non-crystalline InGaZnO4 formed by cooling at 270 kelvin per picosecond, O atom (bonded to 1 In and 2 Ga; 3.68 Å from the defect) at an O vacancy (charge +2; the missing O was bonded to 1 In and 2 Zn; nearest metals Zn at 1.9 Å, Zn at 2.3 Å, In at 2.4 Å, Zn at 3.3 Å and In at 3.3 Å); r2SCAN (remark: not checked against measurements; a learned potential made the glass; without the cell's charged background, about 0.2 eV higher per unit of positive charge; with the core hole its sign may differ); initial-state O 1s core-level shift (CLS) from the mean O binding energy in the defect-free film 0.46 eV; O 1s binding energy shift in the initial-state approximation, relative to the same atom without the defect 0.19 eV